First-principles data

SG4 run on PbSeS (Pmn21) (remark: doubtful: the cell and its end members may not have kept one structure) finished: mixing enthalpy with respect to Pnnm PbSe2 and Pnnm PbS2 = 10.98 meV atom⁻¹